DFT results

Compound, Space group, Theory, Bulk modulus [GPa]
Cs2PaBr2Cl4, C2/m, r²SCAN+rVV10, 17